Calculated properties

| formula | space group | functional | remark | result |
|---|---|---|---|---|
| tetragonal Hf$_2$Ni$_2$AlSb | I$\bar{4}$2d | r²SCAN | signs depend on the cell's orientation | piezoelectric stress coefficient (e14) -0.24 C/m²; piezoelectric stress coefficient (e36) -0.21 C/m² |
| cubic La$_3$Au$_3$Sb$_4$ | I$\bar{4}$3d | r²SCAN+rVV10 and r²SCAN | signs depend on the cell's orientation | piezoelectric stress coefficient (e14) -0.45 C/m² |
| orthorhombic Cd$_2$ZnTe$_2$Se | Cmc2$_1$ | r²SCAN+rVV10 and r²SCAN | signs depend on the cell's orientation | piezoelectric stress coefficient (e15) 0.08 C/m²; piezoelectric stress coefficient (e24) 0.08 C/m²; piezoelectric stress coefficient (e31) 0.09 C/m²; piezoelectric stress coefficient (e32) 0.10 C/m²; piezoelectric stress coefficient (e33) -0.17 C/m² |
| tetragonal Hg$_3$BeS$_4$ | I$\bar{4}$2m | r²SCAN | signs depend on the cell's orientation | piezoelectric stress coefficient (e14) -0.71 C/m²; piezoelectric stress coefficient (e36) -0.24 C/m² |
| HgBeS2 | Pmn21 | r²SCAN | signs depend on the cell's orientation | piezoelectric stress coefficient (e15) 0.08 C/m²; piezoelectric stress coefficient (e24) -0.47 C/m²; piezoelectric stress coefficient (e31) 0.27 C/m²; piezoelectric stress coefficient (e32) 0.03 C/m²; piezoelectric stress coefficient (e33) 0.06 C/m² |
| half-Heusler LiMgBi | F$\bar{4}$3m | r²SCAN+rVV10 and r²SCAN | signs depend on the cell's orientation | piezoelectric stress coefficient (e14) 0.03 C/m² |
| monoclinic CuAl$_5$Se$_8$ | C2 | r²SCAN | signs depend on the cell's orientation | piezoelectric stress coefficient (e14) 0.01 C/m²; piezoelectric stress coefficient (e16) 0.06 C/m²; piezoelectric stress coefficient (e21) 0.08 C/m²; piezoelectric stress coefficient (e22) -0.03 C/m²; piezoelectric stress coefficient (e23) -0.08 C/m²; piezoelectric stress coefficient (e25) -0.01 C/m² |
| MgP3O9 | Cc | r²SCAN and HSE06 | signs depend on the cell's orientation | piezoelectric stress coefficient (e31) -0.37 C/m²; piezoelectric stress coefficient (e32) -0.62 C/m²; piezoelectric stress coefficient (e33) -0.09 C/m²; piezoelectric stress coefficient (e35) 0.10 C/m² |
| Ag2HgSiTe3Se | Cm | r²SCAN+rVV10 and r²SCAN | signs depend on the cell's orientation | piezoelectric stress coefficient (e11) -0.75 C/m²; piezoelectric stress coefficient (e12) 0.29 C/m²; piezoelectric stress coefficient (e13) -0.01 C/m²; piezoelectric stress coefficient (e15) 0.15 C/m²; piezoelectric stress coefficient (e24) -0.16 C/m²; piezoelectric stress coefficient (e26) 0.03 C/m² |
| Ag2CdSnSe2S2 | C2 | r²SCAN+rVV10 and r²SCAN | signs depend on the cell's orientation | piezoelectric stress coefficient (e14) -0.18 C/m²; piezoelectric stress coefficient (e16) 0.22 C/m²; piezoelectric stress coefficient (e21) 0.21 C/m²; piezoelectric stress coefficient (e22) 0.00 C/m²; piezoelectric stress coefficient (e23) -0.27 C/m²; piezoelectric stress coefficient (e25) -0.15 C/m² |
| cubic Ag$_4$(SO$_4$)Te | P2$_1$3 | r²SCAN | signs depend on the cell's orientation | piezoelectric stress coefficient (e14) -0.04 C/m² |
| triclinic Sc$_{11}$Nb$_3$O$_{24}$ | P1 | r²SCAN | signs depend on the cell's orientation | piezoelectric stress coefficient (e21) 0.21 C/m²; piezoelectric stress coefficient (e22) 0.41 C/m²; piezoelectric stress coefficient (e23) 0.50 C/m²; piezoelectric stress coefficient (e24) -0.05 C/m²; piezoelectric stress coefficient (e25) -0.16 C/m²; piezoelectric stress coefficient (e26) -0.17 C/m² |
| triclinic ordered Ba$_{0.75}$Sr$_{0.25}$Si$_2$O$_2$N$_2$ | P1 | r²SCAN | signs depend on the cell's orientation | piezoelectric stress coefficient (e11) -0.32 C/m²; piezoelectric stress coefficient (e12) -0.23 C/m²; piezoelectric stress coefficient (e13) 0.02 C/m²; piezoelectric stress coefficient (e14) 0.04 C/m²; piezoelectric stress coefficient (e15) -0.36 C/m²; piezoelectric stress coefficient (e16) 0.10 C/m² |
| monoclinic ordered Ge$_{0.4375}$Si$_{0.5625}$ | Pm | r²SCAN | signs depend on the cell's orientation | piezoelectric stress coefficient (e11) 0.00 C/m²; piezoelectric stress coefficient (e12) 0.00 C/m²; piezoelectric stress coefficient (e13) 0.00 C/m²; piezoelectric stress coefficient (e15) 0.00 C/m²; piezoelectric stress coefficient (e24) 0.00 C/m²; piezoelectric stress coefficient (e26) 0.00 C/m² |
| MgHgS2 | I-42d | r²SCAN | signs depend on the cell's orientation | piezoelectric stress coefficient (e14) 0.41 C/m²; piezoelectric stress coefficient (e36) 0.43 C/m² |
| cubic ordered Mg$_{0.75}$Hg$_{0.25}$Se | P$\bar{4}$3m | r²SCAN+rVV10 and r²SCAN | signs depend on the cell's orientation | piezoelectric stress coefficient (e14) 0.27 C/m² |